Computed values

O₂SeSm₂ (10-10) (P-3m1, trigonal), outermost layer a half-occupied layer of Se, subsurface SmO, from the bulk band edges by r2SCAN (remark: 4f levels left out) => electron affinity (EA) 3.2 eV
NASICON-type BaO₂₄P₆Zr₄ (10-14), outermost layer O, subsurface Zr₂O₂, from the bulk band edges by HSE06 => electron affinity (EA) 2.0 eV
barium yttrium tungsten oxide (Ba₃Y₂WO₉) (P-3m1, trigonal), (01-11) slab, outermost layer O, subsurface Ba, from the bulk band edges by r2SCAN => electron affinity (EA) 1.4 eV
LiCaSb (Pnma), (001) surface, ending in Li over Sb, from the bulk band edges by HSE06 => electron affinity (EA) 1.6 eV
CeClTe (100) (Pnma, orthorhombic), outermost layer Te, subsurface Cl, from the bulk band edges by r2SCAN+rVV10 => electron affinity (EA) 4.8 eV
C₄H₄BrCsN₂O₃ (001) (P2₁/c, monoclinic), outermost layer H, subsurface O, from the bulk band edges by HSE06 => electron affinity (EA) 2.2 eV
manganese gallium fluoride (MnGa₂F₆) (C2/c, monoclinic), (110) slab, outermost layer F, subsurface Ga and F, from the bulk band edges by HSE06 => electron affinity (EA) 3.4 eV
tetragonal Ruddlesden-Popper Hf₂O₇Sr₃ (101), outermost layer a half-occupied layer of Sr, subsurface O, Sr and O, from the bulk band edges by r2SCAN => electron affinity (EA) 0.1 eV
AlCOSc (01-12) (R-3m, rhombohedral), outermost layer Al, subsurface O, from the bulk band edges by r2SCAN => electron affinity (EA) 2.7 eV
magnesium cadmium zinc telluride (MgCdZn₂Te₄) (I-42m, tetragonal), (001) slab, outermost layer a half-occupied layer of Zn, subsurface 2 Te, from the bulk band edges by HSE06 => electron affinity (EA) 3.5 eV
C-type holmium(III) oxide (111), outermost layer 3 O, subsurface 3 O and 3 O, from the bulk band edges by r2SCAN (remark: 4f levels left out) => electron affinity (EA) 1.8 eV
beta-chromium arsenate (010), outermost layer a half-occupied layer of Cr, subsurface O, from the bulk band edges by r2SCAN+U => electron affinity (EA) 3.8 eV
6H-zinc sulphide (21-30) (P6₃mc, hexagonal), outermost layer a half-occupied layer of ZnS, subsurface ZnS, from the bulk band edges by r2SCAN => electron affinity (EA) 3.6 eV [expt.: ZnS (zincblende, F-43m): electron affinity 3.9 eV]
lanthanum copper oxide (La₃CuO₆) (P2/m, monoclinic), (001) slab, outermost layer a half-occupied layer of LaO₂, subsurface La, from the bulk band edges by r2SCAN => electron affinity (EA) 4.2 eV
lithium neptunium oxide (Li₄NpO₅) (I4/m, tetragonal), (101) slab, outermost layer Li, subsurface O, from the bulk band edges by r2SCAN => electron affinity (EA) 2.6 eV
CaYCuTe3 (P21/m), (100) surface, ending in CuTe over Ca, from the bulk band edges by HSE06 => electron affinity (EA) 5.2 eV
delafossite YCuO2 (R-3m), (01-15) surface, ending in half a plane of YO2 over Cu, from the bulk band edges by HSE06 => electron affinity (EA) 2.0 eV
strontium vanadium oxide (SrV₃O₈) (C2/m, monoclinic), (101) slab, outermost layer 2 O, subsurface 2 O and V, from the bulk band edges by HSE06 => electron affinity (EA) 5.2 eV
magnesium zinc sulfide (MgZnS₂) (Pmc2₁, orthorhombic), (110) slab, outermost layer MgZnS₂, subsurface MgZnS₂, from the bulk band edges by r2SCAN => electron affinity (EA) 3.2 eV
calcium selenite (100) (P2₁/c, monoclinic), outermost layer O, subsurface Se, from the bulk band edges by r2SCAN => electron affinity (EA) 1.3 eV
La5Si3N9 (Cmce), (001) surface, ending in half a plane of La2N4 over Si, from the bulk band edges by HSE06 => electron affinity (EA) 1.6 eV
yttrium cobalt oxide (YCo₃O₆) (C2/m, monoclinic), (131) slab, outermost layer 3 O, subsurface YCo₃, from the bulk band edges by r2SCAN+U => electron affinity (EA) 3.0 eV
Cu6Fe2SnS8 (P-4m2), (100) surface, ending in CuSnS2 over Cu2S2, from the bulk band edges by r2SCAN => electron affinity (EA) 5.1 eV
CaSn2O5 (P-1), (010) surface, ending in O over O and Ca, from the bulk band edges by HSE06 => electron affinity (EA) 4.0 eV
strontium arsenate (01-12) (R-3m, rhombohedral), outermost layer O, subsurface Sr, O and As, from the bulk band edges by HSE06 => electron affinity (EA) 1.4 eV
T2-MgAl2C2 (P-3m1), (10-11) surface, ending in Al over C, from the bulk band edges by HSE06 => electron affinity (EA) 1.4 eV
Ge₃O₈Si (20-21) (P3₂21, trigonal), outermost layer O, subsurface 3 O, from the bulk band edges by r2SCAN => electron affinity (EA) 5.0 eV
TlCdBr3 (Pnma), (001) surface, ending in Br over Tl, from the bulk band edges by r2SCAN+rVV10 => electron affinity (EA) 3.2 eV
luzonite-type As₄Ga₃In (210), outermost layer As, subsurface InGa, from the bulk band edges by HSE06 => electron affinity (EA) 3.8 eV
Co(C₄H₆N₈)(N₃)₂ (010) (P-1, triclinic), outermost layer 3 N (out of CH₂N₄), subsurface Co, 2 N, CH₂N₄ and N, from the bulk band edges by HSE06 => electron affinity (EA) 3.2 eV
I₄K₂O₂₀U₃ (010) (P-1, triclinic), outermost layer O, subsurface O and K, from the bulk band edges by r2SCAN => electron affinity (EA) 5.1 eV
BaCaCrF7 (P2/c), (111) surface, ending in F (out of 3 F) over 4 F, 2 F (out of 3 F) and CrF, from the bulk band edges by HSE06 => electron affinity (EA) 2.6 eV